First-principles data

Formula & Space group & System & Method & Remark & Result \\
\hline
pristine C54 TiSi$_{2}$(001) & - & S atom (bonded to 2 Si and Ti of the surface) of reacted SF4 (split into S (on Si and Ti), 3 × F (on Ti) and F (on Si and Ti)), adsorbate coverage of 0.64 per nm² & r2SCAN on r2SCAN+rVV10 geometries & the thin slab distorts; the surface is metastable, as it has a lower form; other products may be lower & Q$_{Bader}$ of S (ground state) -1.25 e; QTAIM charge of S in the presence of the core hole, including the hole's charge -0.86 e; adsorbate's uptake of Bader electrons in response to core ionisation (overstates the charge transfer) 0.63 \\
monoclinic HfO$_{2}$($\bar{1}$11), OH-terminated with 2.3 terminal and 2.3 bridging groups per nm², where F substitutes for OH at 3.1 per nm² & - & recoil ejection of Hf from the surface, kick along the outward normal to the Hf atom, which has 6 Hf-O and 1 Hf-F bonds to the surface and lies 2.01 Å below the highest atom, 1.31 nm² cell at 0 K, one trajectory after a recoil of 24.01 eV, the departing fragment being the kicked atoms with any ligands that hung on them, less any that have broken away & r2SCAN molecular dynamics & - & kinetic energy associated with the fragment's normal velocity at 10.3 fs 22.09 eV; kinetic energy associated with the fragment's normal velocity at 20.8 fs 18.36 eV; kinetic energy associated with the fragment's normal velocity at 32.8 fs 14.27 eV; kinetic energy associated with the fragment's normal velocity at 46.3 fs 10.23 eV; kinetic energy associated with the fragment's normal velocity at 64.3 fs 6.11 eV; kinetic energy associated with the fragment's normal velocity at 86.8 fs 2.74 eV \\
beta-gallium sesquioxide & #12 & substitutional N impurity at the O site complexed with a substitutional Zn impurity at the Ga site, charge +3, spin 1/2, on the Ga site with 4 O at a mean 1.84 Å and the O site with 3 Ga at a mean 1.91 Å, about Cs symmetry, nucleus: O with 1 N at 1.36 Å and 2 Ga at 1.97 to 2.25 Å, 1.36 Å from the atom with the most spin, mean of 2 alike & r2SCAN on HSE06 geometries & in a test radical the isotropic part was over 25% off the all-electron value & ¹⁷O Fermi contact term -22.7 MHz; anisotropic ¹⁷O hyperfine coupling constant b (A∥ = a + 2b) -21.8 MHz \\
Bi_5 on single-layer MoTe$_{2}$ & - & lowest in energy among the heaped or upright isomers & r2SCAN+rVV10 & - & shortest intracluster Bi–Bi distance 2.98 Å; shortest bond length to surface Te 3.59 Å; total Bader charge of the cluster 0.18 e; net spin magnetisation of the cluster by Hirshfeld partitioning 0.7 μB; binding energy of the cluster to the surface, relative to the free cluster in the same frozen geometry (positive if bound) 1.02 eV \\
SiCl$_{4}$ on Si-terminated Mo$_{3}$Si(110) with 14.8 F atoms per nm² preadsorbed & - & supercell area of 1.35 nm² & rev-vdW-DF2 & the surface itself rearranges; the layer has a lower arrangement that the search missed; may include a further rebuilding of the surface & net charge of the adsorbed species by Bader analysis 0.03 e; ΔΦ$_{ads}$ -0.02 eV; ω$_{max}$ of the adsorbate (harmonic) 591 1/cm \\
cadmium-doped GaAlAs$_{2}$ (P-4m2) containing 6.8×10²⁰ cm⁻³ of substitutional Cd_Al (6.25% of that sublattice) & - & ordered alloy phase, periodic dopants in the neutral charge state, undoped r2SCAN lattice vectors, spin-orbit effects omitted & LAK on r2SCAN geometries & the same calculation in HSE06 missed its lab check & increase in the optical gap ΔE$_{g}$,opt (undoped host, rigid bands, equal hole density) 0.220 eV; rigid-band optical mass of the undoped host at the same hole density 0.498 m_0; ħω_p (unscreened, undoped host in the RBA, equal hole density) 1.38 eV \\
the gas-phase oxidative addition Ru(CH2CHCHCH2)(CO)2 + SiH2Cl2 → Ru(CH2CHCHCH2)(SiH2Cl)Cl(CO)2 & - & - & ωB97M-V//ωB97X-D3(BJ) & this method missed its lab check on transition metals' reaction enthalpies & free enthalpy of reaction Δ$_{r}$G at 100 °C and 1 bar 1.3 kJ mol⁻¹; free enthalpy of reaction Δ$_{r}$G at 200 °C and 1 bar 19.0 kJ mol⁻¹; free enthalpy of reaction Δ$_{r}$G at 300 °C and 1 bar 36.5 kJ mol⁻¹; free enthalpy of reaction Δ$_{r}$G at 400 °C and 1 bar 53.8 kJ mol⁻¹ \\
V atom inserted into amorphous Ru$_{80}$P$_{20}$ & - & optimized from starting points in the largest free-volume pockets, avg. over sites & PBEsol on r2SCAN geometries & the same calculation in r2SCAN missed its lab check; a learned potential made the glass; single hops understate the barrier to diffusion & minimum migration energy for one hop 1.16 eV \\
reaction RuCp(CO)2* → Ru(CO)2* + (Cp)* on Ru(10-11) & - & - & optB88-vdW//rev-vdW-DF2 & the same calculation in rev-vdW-DF2 missed its lab check; a much lower path may exist; DFT didn't follow the whole path & transition-state energy relative to the adsorbed reactant 1.41 eV \\
Er-doped polar orthorhombic HfO$_{2}$ (Pca2₁) with Er on 6.25% of cation sites and charge-compensating vacancies on 1.56% of O sites & - & biaxially strained (0%) (111) film, single Hf$_{30}$Er$_{2}$O$_{63}$ SQS, coherent polarization reversal, O-crossing path through Pbcm (cation planes traversed) & PBEsol & not checked against measurements & transition-state energy for polarization switching, relative to the initial polar state 165.9 meV per formula unit; E$_{reversed}$ − E$_{initial}$ (dopants fixed in place) 2.8 meV per formula unit; P$_{s}$ along c (ΔP/2) 67.0 μC/cm² \\
diffusion of the pair of substitutional Ni and a vacancy on Cu sites along the (112)[1-10] symmetric tilt grain boundary in θ-CuAl2 & - & - & r2SCAN & not checked against measurements; a path might leave an antisite behind; a lower path may exist & migration energy barrier in the [1$\bar{1}$0] direction 2.57 eV; migration energy barrier in the [11$\bar{1}$] direction 2.57 eV; lowest-direction migration energy relative to bulk 1.05 eV; migration barrier in the easiest direction minus the bulk's, plus the segregation energy 0.04 eV \\
antipolar Pbca Hf$_{0.5}$Zr$_{0.5}$O$_{2}$ (100) slab in vacuum (6 cation layers) & - & indices on the 10.0×5.2×5.1 Å cell, Hf/Zr in alternate planes, per face and 27 Å² cell 1 × (3 O swapped for 2 N) & HSE06 on r2SCAN+rVV10 geometries & not checked against measurements; the bare film is only metastable & energy of the substituted film plus released H$_{2}$O minus that of the bare film plus consumed NH$_{3}$, per 3 O replaced by 2 N 4.573 eV; ionization energy shift with respect to the bare film (referenced to the bulk band edge, average of both faces) -1.10 eV \\
cubic yttrium sesquioxide & - & substitutional Si impurity at the Y site, q = 0, S = 1/2, 6-fold coordinated Y site with a mean O–Y distance of 2.28 Å, approximate C1 symmetry & r2SCAN on HSE06 geometries & this charge is never the stable one & total net spin on oxygen atoms 0.38 electrons; total net spin on silicon atoms 0.01 electrons; total net spin on yttrium atoms 0.61 electrons \\
interstitial H near the interface of pseudomorphic Ge on Si(001) & - & 0.0 Å into the Si from interface 1, bonded to 1 Ge + 1 Si at charge +1, bonded to 1 Si at charge -1 & HISS & one site in one model; the same calculation in HSE06 missed its lab check & thermodynamic transition level ε(+1/-1) relative to the Ge valence band maximum 0.10 eV \\
gaseous Ir(EtCp)(CO) & - & name: carbonyl(ethylcyclopentadienyl)iridium & G0W0@ωB97X-D3(BJ)//ωB97X-D3(BJ) & not checked against measurements; a ground state's spin is unsure & E$_{B}$ of occupied level 13 (numbered from the HOMO, degenerate levels grouped) 13.6 eV; E$_{B}$ of occupied level 14 (numbered from the HOMO, degenerate levels grouped) 14.0 eV; E$_{B}$ of occupied level 15 (numbered from the HOMO, degenerate levels grouped) 14.3 eV; E$_{B}$ of occupied level 16 (numbered from the HOMO, degenerate levels grouped) 14.9 eV; E$_{B}$ of occupied level 17 (numbered from the HOMO, degenerate levels grouped) 14.9 eV; E$_{B}$ of occupied level 18 (numbered from the HOMO, degenerate levels grouped) 15.6 eV \\
gas-phase dissociative ionization e⁻ + PdCl2(tmeda) → PdCl(tmeda) + Cl⁺ + 2 e⁻ & - & tmeda: tetramethylethylenediamine & PBE0-D3(BJ)//ωB97X-D3(BJ) & not checked against measurements & 0 K thermochemical threshold energy 16.31 eV \\